Calculated properties

When the band of the bend of OH bonded to Si (mixed with the motion of the slab's own bonds; the lower in wavenumber of 2 such; one mode per cell) at the reacting site after the step Ru(chd)(CO)3 → Ru(chd)(CO)2* + CO (chd = 1,3-cyclohexadiene) on SiO<sub>2</sub>(101) (α-cristobalite, 4.9 single silanols/nm²) (supercell cross-section 1.6 nm²) is calculated with DFT (PBEsol) (remark: such values missed their lab check in r2SCAN+rVV10; the product may have lower forms), the harmonic vibrational wavenumber ν̃ is 816 1/cm.